{"formula": "H/Cu(110) with 2.8 H atoms nm⁻² adsorbed on the originally clean surface", "case": "surface unit cell of 0.72 nm²", "xc": "r²SCAN+rVV10", "remark": "from a provisional projection", "⟨ICOHP⟩ of intact Cu–Cu back bonds, before modification, surface Cu sites taking up 1 added H [eV]": -0.88, "final-state average ICOHP of the unbroken back bonds to Cu of surface Cu atoms having 1 added H neighbours [eV]": -0.81}